DFT results

We ran r2SCAN on Re3Mn in P63/mmc and found that its stabilisation of the most favourable collinear or non-collinear magnetic structure with respect to FM is 46 meV per magnetic atom.